## tetragonal KLaZrO4 (space group #129), (001) surface
band alignment in G0W0 (on r2SCAN's bands) results
IP (G0W0, most stable surface): 5.39 eV
G0W0 electron affinity: -0.71 eV